{"formula": "AgPt2B", "sg": "R3m", "case": "(11-20) surface, 9.1 Å film", "xc": "HSE06", "calculated band gap [eV]": 0.0}
{"formula": "rock salt RaO", "case": "(110) surface, 16.0 Å film", "xc": "SCAN+rVV10", "electron affinity [eV]": 1.1}
{"formula": "Rb3NbS2Te2", "sg": "Fmm2", "xc": "r²SCAN+rVV10", "remark": "doubtful", "hole mass (harmonic mean over directions) [m_e]": 1.007}
{"formula": "ZnAu2Ca2", "sg": "P4/mbm", "xc": "PET-MAD-S 1.6 (machine-learned potential)", "energy of formation [eV per atom]": -0.6}
{"formula": "Al2Y3", "sg": "P4/mbm", "case": "neutral H interstitial, 30-atom cell", "xc": "mBEEF", "density of states within about 0.4 eV of the Fermi level [states/eV per atom]": 0.909}
{"formula": "BNbO4", "sg": "F-43m", "case": "(110) surface, 8.1 Å film", "xc": "HSE06", "calculated band gap [eV]": 1.8}
{"formula": "Zn2Ca3BaN2Sb2", "sg": "Pm", "xc": "MACE-MPA-0 (machine-learned potential)", "energy of formation [eV per atom]": -0.8}
{"formula": "KLa2TaO6", "sg": "C2/m", "case": "F substituting for O (site 1 of 4), 1 in 24", "xc": "SevenNet-0 (machine-learned potential)", "substitution energy [eV]": -0.3}
{"formula": "HNiOCl", "sg": "P63mc", "xc": "HISS", "net moment [μB per atom]": 0.5}
{"formula": "K2H2AlOF5", "sg": "Cmcm", "case": "Sn substitutional on Al, 1 in 4", "xc": "HISS", "calculated widest gap near the Fermi level [eV]": 4.671, "calculated gap between filled and empty levels [eV]": 1.996, "net spin moment of the cell [μB]": 1}
{"formula": "orthorhombic InLaO3", "case": "P substitutional on O (4-fold site), 1 in 24", "xc": "LDA", "net spin moment of the cell [μB]": 1, "largest spin moment on one atom [μB]": 0.719}
{"formula": "Co5PdHfGe4", "sg": "Amm2", "xc": "PET-OMat-S (machine-learned potential)", "volume [Å³ per atom]": 14}
{"formula": "ScRh4Ga3", "sg": "R-3m", "case": "Pd substituting for Rh (8-fold site), 1 in 16", "xc": "LDA", "remark": "doubtful: it includes the strain energy of another functional's geometry", "substitution energy [eV]": 0.4}
{"formula": "Hf4SiP", "sg": "P4/mcc", "case": "Zr substitutional on Hf, 1 in 16", "xc": "PBEsol", "density of states within about 0.4 eV of the Fermi level [states/eV per atom]": 0.404}
{"formula": "YAuAgIn", "case": "(110) film, about 10 Å thick, with Cd for the outermost Ag", "xc": "vdW-DF-C09", "work function [eV]": 3.7}
{"formula": "TiTaB3", "sg": "Cmcm", "case": "neutral B vacancy (site 3 of 3), 50-atom cell, from the pure elements", "xc": "HSE06", "remark": "doubtful: it includes the strain energy of another functional's geometry", "defect formation energy [eV]": 3.1}
{"formula": "TaFr2Cl6", "sg": "Fm-3m", "case": "(111) surface, 18.0 Å film", "xc": "BLYP", "density of states within about 0.2 eV of the Fermi level [states/eV per atom]": 1.377}
{"formula": "Ga2CuPtSr", "sg": "P4/nmm", "case": "Zn substitutional on Ga (5-fold site), 12.5% Zn", "xc": "HSE06", "density of states within about 0.4 eV of the Fermi level [states/eV per atom]": 0.388}
{"formula": "Al3In5As4Sb4", "sg": "R3m", "case": "Se substitutional on Sb (site 4 of 4), 1 in 12", "xc": "HSE06", "calculated gap between filled and empty levels [eV]": 0.000}
{"formula": "Ra2LaOsO6", "sg": "Fm-3m", "xc": "r2SCAN", "remark": "not the ground state", "largest spin moment on one atom [μB]": 1.622}
{"formula": "ZnHg2S3", "sg": "C2", "xc": "DD-RSH-CAM", "calculated widest gap near the Fermi level [eV]": 2.782, "calculated gap between filled and empty levels [eV]": 2.782}
{"formula": "Ni2CoRuFe3", "sg": "Amm2", "xc": "PBEsol", "density of states within about 0.4 eV of the Fermi level [states/eV per atom]": 1.250, "spin polarisation near the Fermi level [%]": -21.15, "largest spin moment on one atom [μB]": 2.653}
{"formula": "Ti2Ge", "sg": "P4/nmm", "case": "(001) surface, 14.2 Å film", "xc": "r2SCAN", "calculated band gap [eV]": 0.0}
{"formula": "NiMnSTe", "sg": "R3m", "case": "neutral Mn on the Te site, 28-atom cell, from the pure elements", "xc": "rVV10", "defect formation energy [eV]": 1.7}
{"formula": "Co2WMnTi8", "sg": "C2/m", "xc": "MACE-MPA-0 (machine-learned potential)", "bulk modulus [GPa]": 147}
{"formula": "Ga2Al6As5Sb3", "sg": "Cm", "case": "neutral Sb vacancy (site 2 of 3), 48-atom cell", "xc": "LDA", "remark": "doubtful", "net spin moment of the cell [μB]": 0.100, "largest spin moment on one atom [μB]": 0.013}
{"formula": "Ge5Si3C2", "sg": "Imm2", "case": "(010) surface, 5.4 Å film", "xc": "LDA", "density of states within about 0.2 eV of the Fermi level [states/eV per atom]": 0.266}
{"formula": "Sn2RhCo3Sc2", "sg": "Fmmm", "xc": "r2SCAN", "volume [Å³ per atom]": 16}
{"formula": "CoMgO3", "sg": "R-3", "xc": "PBEsol", "net moment [μB per atom]": 0.2}
{"formula": "Hg2MgTe3", "sg": "Cc", "xc": "PBEsol+D3(BJ)", "hole mass (harmonic mean over directions) [m_e]": 0.105}
{"formula": "Hf2Mg3", "sg": "R-3m", "xc": "r²SCAN+SOC", "density of states within about 0.2 eV of the Fermi level [states/eV per atom]": 0.472}
{"formula": "Mn2CrSi", "sg": "Fm-3m", "case": "(110) surface, 9.8 Å film", "xc": "PBEsol", "remark": "doubtful", "mean distance to the nearest neighbour [Å]": 2.367, "distance between the film's outermost nuclei [Å]": 8.134, "shortest distance between two atoms [Å]": 2.327}